The (11-20) surface of 2H-BaMnO3 (space group P63/mmc) (8.6 Å film) was studied in MACE-MPA-0 (machine-learned potential) (remark: not the ground state), where its γ_surf equals 0.86 J/m². A 2D form of HfTe2 (space group P-3m1) (thickness 1 layer) was studied in revPBE, where its DOS within ~0.2 eV of E_F equals 0.282 states/eV per atom. Within PBE0@PBE, a 2D form of In3GaSe3S (space group Pm) (3L) (remark: doubtful) is found to have an EA of 3.88 eV. Within rVV10, SnGe (space group I-4m2) is found to have an enthalpy of mixing ΔH_mix with respect to pure Fd-3m germanium and Fd-3m tin of 25.67 meV/atom. A neutral vacant Rb site in vacancy-ordered double perovskite Rb2PtCl6 (space group Fm-3m) (supercell size: 36 atoms) was studied in PBEsol, where its average outward breathing displacement of the defect's nearest neighbours equals 0.043 angstrom and its greatest distance moved by any host atom equals 0.049 angstrom. Sn3PbSeS3 (space group P4/mmm) was studied in r²SCAN+SOC (remark: doubtful: the cell and its end members may not have kept one structure), where its energy of mixing ΔE_mix (reference states: Sn3PbSe4 and Sn3PbS4, both in space group Pm-3m) equals 12.24 meV/atom. a (11-20)-oriented HfZr surface (space group P-6m2) (film thickness 4.8 Å) was studied in PBE (remark: doubtful: it includes the strain energy of another functional's geometry), where its γ_surf equals 1.72 J/m². Within rVV10, Y on the Sr site in SrC2-I (substituted fraction x = 1/8) is found to have a substitutional energy of -0.15 eV. Within PBEsol, a (110)-oriented zinc blende CdSe surface (film thickness 8.8 Å) is found to have an EA of 4.36 eV. In the lab, CdSe (hexagonal, P63mc) shows an electron affinity of 4.95 eV. Within PBE, Hg2Cd2Se2TeS (space group Cmm2) is found to have an average volume per atom of 30.8 Å3/atom. Within HSE06@PBE, a slab cut parallel to the (110) plane of CdTe (~12 Å thick, outermost Te replaced by S) is found to have a computed minimum vertical band gap of 1.404 eV. ZrScAgHg5 (space group Amm2) was studied in MACE-MPA-0 (machine-learned potential), where its average volume per atom equals 21.6 Å3/atom. Within PET-OMat-S (machine-learned potential), Sn2PbSeTe2 (space group P3m1) is found to have an average volume per atom of 32.1 Å3/atom. S substituting for C (site 2 of 2) in Si4CGe3 (space group Pm) (1 in 4) was studied in LDA (remark: doubtful), where its net spin magnetisation per cell equals 0.000 Bohr magnetons. Sb3As5 (space group R3m) was studied in SevenNet-l3i5 (machine-learned potential), where its incompressibility equals 33 GPa. Neutral H in an interstitial position in YSc2N3 (space group P-3m1) (pure-element reservoirs, 24-atom supercell) was studied in PET-OMAD-S (machine-learned potential), where its ΔE_f equals 0.55 eV.